formula  symmetry  theory  remark  alloy formation enthalpy from the I4/mmm parent compounds Ni₂Al₃ and Cu₂Al₃ [meV per atom]
CuNiAl₃ intermetallic  Cmcm, orthorhombic  r2SCAN  doubtful: the cell and its end members may not have kept one structure  26.16
Cu₃NiAl₆ intermetallic  Amm2, orthorhombic  OFR2  doubtful: the cell and its end members may not have kept one structure  14.79